Computed values

When Zr substituting for La neighboring Al substituting for La (Zr_La–Al_La) in hexagonal lanthanum sesquioxide [P-3m1] (C1 geometry, q = -1) is calculated with HSE06 at r²SCAN's lattice, the average Al–O bond length over 4 bonds to the defect Al is 1.790 Å.